When ScLuO3 [P-6m2] is calculated with r²SCAN, the lowest optical phonon frequency at Γ (imaginary shown as negative) is 143.9 1/cm, the average ε∞ is 3.571, the direction-averaged n(0) is 1.890 and the refractive index difference ne − no is 0.284. We ran r²SCAN+rVV10 on Ge5C [P3m1] and found that its D(E) averaged from about 0.2 eV below to about 0.2 eV above EF is 0.072 states/eV per atom. When Ge1 Mo2 Si3 [P4mm] is calculated with HSE06, the elastic-constant Debye temperature TD is 716.6 K. We ran r²SCAN+rVV10 on Ge2 Pt1 Y1 Zn1 [F222] and found that its mean atomic volume is 17.8 Å3/atom.